First-principles data

formula  space group  system  theory  remark  result  measured
BaZnBi2  I4/mmm  (001) surface, sites: 1  RPA, on RPBE's structures  relaxed again to a volume 9% larger than its try's  H adsorption energy (RPA) -0.39 eV  -
Gd2AgO4  Cmce  -  HSE06 hybrid DFT  -  calculated direct gap Eg^dir 1.53 eV  -
AgBiS2  R-3m  -  r2SCAN+D4  -  calculated energy band gap 0.77 eV  AgBiS2 (phase not stated): band gap = 0.9 eV (reflectivity)
Mg2HfIn3  P4/mmm  -  r2SCAN meta-GGA  -  B0 62 GPa  -